DFT-PBEsol gives AlBP2 (No. 156) (under biaxial strain of +2% in the (0001) plane) an effective mass of electrons of 0.40 mₑ.
PBE+D3(BJ) gives AlAsBiP (No. 156) a volume of 27 Å3/atom.